Simulation summary

* reaction AlH(CH3)2* → AlH(CH3)* + CH3* on Al/Cu-terminated η2-CuAl(001) (axes b < c < a): rev-vdW-DF2 (remark: this method puts whole depositions too far uphill) energy change of the surface reaction, each species adsorbed on its own -0.30 eV
* 4H-SiC (P63mc) at a substitutional V doping level of 7.6×10²⁰/cm³ (1.56% of Si lattice sites), charge-neutral periodic doping, quasicubic site bonded to 4 carbon atoms, cell fixed to the undoped r2SCAN lattice, dopant site symmetry m, no spin-orbit interaction: LAK on r2SCAN geometries (remark: not checked against measurements; another form is close in energy, and other methods may prefer it) CBM weight on V 17 %, CBM spin splitting (minority − majority) -0.089 eV
* tetragonal SrTiO3 [I4/mcm], Co dopant on a Ti site (Co_{Ti}), charge 0, spin 1/2, about C1 symmetry, nucleus: Co with 6 O at 1.82 to 1.95 Å, part of the defect and with the most spin: PBEsol on HSE06 geometries (remark: transition-metal guests' couplings missed their lab check; some of the distortion may be the host's own; the orbital term is left out, and may be large) ⁵⁹Co isotropic hyperfine parameter a -107 MHz, ⁵⁹Co anisotropic HFCC T (A∥ = a_iso + 2T) -146 MHz
* hydroxylated rutile SnO2(110), with 4.7 terminal OH and 4.7 bridging OH per nm², ordered monolayer of the silanetriol C4H12O3Si (O-H* + R-Si(OH)3 → O-Si(OH)2R* + H2O, R = butyl): BEEF-vdW on rev-vdW-DF2 geometries (remark: not checked against measurements; sensitive to the slab's thickness; the silanes aren't cross-linked; a small difference, which magnifies errors; at one density or more, includes a rearrangement of the surface) incremental reaction energy per added molecule (3.11 → 4.66 nm⁻², negative if exothermic) 0.7 eV